{"formula": "tetragonal ZrO2 (zirconium dioxide)", "sg": "No. 137", "case": "Ar at an interstitial site", "xc": "DD-RSH-CAM", "remark": "a lower state may be missing; the carriers may be the host's own; this method missed its lab check on levels", "free-to-bound emission linewidth at 300 K (hole capture in charge state -1) [eV]": 0.47}